Calculated properties

formula & case & theory & remark & transition-state energy relative to the separately adsorbed reactants [eV] \\
\hline
the reaction H2O* + F* → HF* + OH* on Mo(110) & - & RPBE//rev-vdW-DF2 & - & 0.48 \\
the reaction Ru(cymene)(chd)* + O* → Ru(cyclo[C(CH(CH2)(CH3))CHCHC(CH3)CHCH])(chd)* + OH* on Ru(10-15) precovered with 5.9 O per nm² & 1.69 nm² cell, chd: 1,3-cyclohexadiene, cymene: p-cymene & optB88-vdW//rev-vdW-DF2 & the same calculation in rev-vdW-DF2 missed its lab check on clean surfaces' barriers; the layer rearranges into a higher form than its reference, and a lower one may exist; an adsorbed state may be short-lived; it may split as it lands; the search may have missed a lower arrangement of the layer & 1.35 \\
the reaction Nb(CH3)3Cl2* + SiI3* → Nb(CH3)3Cl* + SiClI3* on Si-terminated NbSi2(10-12) & - & optB88-vdW//rev-vdW-DF2 & the same calculation in rev-vdW-DF2 missed its lab check; only an estimate, as no saddle converged & 1.24 \\
the reaction TiI4* + H* → TiI3* + HI* on N/Ti-terminated TiN(100) & - & rev-vdW-DF2 & this method missed its lab check; an adsorbed state has a lower form, perhaps behind a barrier; a lower path, on which other bonds change too, may exist; DFT didn't follow the whole path & 0.31 \\
the reaction Co(C2H5)Cl* + H* → CoCl* + C2H6* on Co(0001) & - & r2SCAN+rVV10//rev-vdW-DF2 & the same calculation in rev-vdW-DF2 missed its lab check; the saddle is only one stage's, and another may be higher; DFT didn't follow the whole path & 0.95 \\
I* + H2O* → OH* + HI* on Si-terminated tetragonal MoSi2(112) & - & optB88-vdW//rev-vdW-DF2 & the same calculation in rev-vdW-DF2 missed its lab check & 0.33 \\
acac* + NH3* → Hacac* + NH2* on Ni(111) & Hacac: acetylacetone (enol), acac: acetylacetonate & rev-vdW-DF2 & this method missed its lab check & 0.98 \\
elementary step Al(N(CH3)2)2* + TiCl4* → Al(N(CH3)2)2Cl* + TiCl3* over Al3Ti(110) with Al termination & - & optB88-vdW//rev-vdW-DF2 & the same calculation in rev-vdW-DF2 missed its lab check & 0.68 \\
conversion of surface-bound IrF6 and BH2 into surface-bound IrF5 and BH2F on Ir(211) & - & RPBE//rev-vdW-DF2 & DFT didn't follow the whole path; further bonds break past the saddle & 0.51 \\
elementary step AlH3Cl* + TiCl3* → TiHCl3* + AlH2Cl* on the Al-terminated (110) surface of γ-TiAl & - & r2SCAN+rVV10//rev-vdW-DF2 & the same calculation in rev-vdW-DF2 missed its lab check; a bond is so stretched that an adsorbate may be little more than its pieces; the energy of spin polarization is rev-vdW-DF2's; the slab's lower magnetic state isn't used & 0.08 \\
surface step MoO2Br2* + H* ⟶ MoO2Br* + HBr* on Mo3Si(110) terminated by Si & - & rev-vdW-DF2 & this method missed its lab check; only an estimate, as no saddle converged & 1.64 \\
AlH(CH3)2Cl + Ir(CO)3 → Al(CH3)2Cl + IrH(CO)3 reaction with all species adsorbed on Al/Ir-terminated IrAl(110) & - & r2SCAN+rVV10//rev-vdW-DF2 & the same calculation in rev-vdW-DF2 missed its lab check; a bond is so stretched that an adsorbate may be little more than its pieces & 1.13 \\